{"formula": "overlayer of Al2O3 on (001)-oriented In0.5Ga0.5As terminated by arsenic atoms", "case": "As atom (bonded to 1 H at 1.51 Å, 1 Al at 2.44 Å, 1 Ga at 2.53 Å and 1 In at 2.65 Å; bonded to the added H; 1.4 Å into the In0.5Ga0.5As from the interface) at a regular As-As bond with added H (charge +1; 1.4 Å into the In0.5Ga0.5As from the interface) in a stack", "xc": "HSE06 ΔSCF", "remark": "atoms' shifts narrowly missed their lab check; one small model of the interface; the alloy is an ordered stand-in", "As 3d XPS chemical shift relative to the average binding energy inside defect-free In0.5Ga0.5As [eV]": 0.60}
{"formula": "GaAs", "case": "H-N pair (H_i–N_As), charge +1, atom: As with 4 Ga at 2.38 to 2.49 Å, 3.6 Å from the defect", "xc": "HSE06 ΔSCF on r2SCAN geometries", "remark": "such values missed their lab check; one k-point can split like atoms by about 0.3 eV", "As 3d core-electron binding energy shift (ΔCEBE) relative to the pristine lattice [eV]": 0.40}
{"formula": "zinc blende BAs", "case": "H-H pair (H_i–H_i), charge 0, atom: As with 4 B at 2.03 to 2.07 Å, 2.4 Å from the defect", "xc": "PBEsol ΔSCF on r2SCAN geometries", "remark": "such values missed their lab check", "As 3d core-electron binding energy shift (ΔCEBE) relative to the pristine lattice [eV]": -0.16}
{"formula": "CuAu-I ordered InGaAs2", "sg": "P-4m2, #115", "case": "Zn atom occupying a Ga lattice site, In and Ga in alternate (001) planes (the real alloy is mostly random), charge -1, atom: As with 1 Ga at 2.44 Å, 1 Zn at 2.47 Å and 2 In at 2.60 Å, 2.5 Å from the defect", "xc": "PBEsol ΔSCF on r2SCAN geometries", "remark": "such values missed their lab check; one k-point can split like atoms by about 0.3 eV", "As 3d core-electron binding energy shift (ΔCEBE) relative to the pristine lattice [eV]": -0.42}